crystal & symmetry & case & theory & result \\
\hline
Ga₅As₂Sb₃ & I-4m2, #119 & under uniaxial strain of +0.8% in the [110] direction & r²SCAN & energy relative to the unstrained cell 0.339 meV/atom; uniaxial stress, positive in tension 0.586 GPa \\
Sc₂FeZn₄Ge₂ & I4/mmm, #139 & - & r²SCAN & energy of formation -0.36 eV per atom \\